Calculated properties

Crystal	Space group	Case	Method	Result
AgHg2GaSe4(001) surface	I-42m	-	r2SCAN+rVV10	surface energy 0.25 J/m²
Nb5Ge4	Pnma	(111) surface	r²SCAN	work function 4.37 eV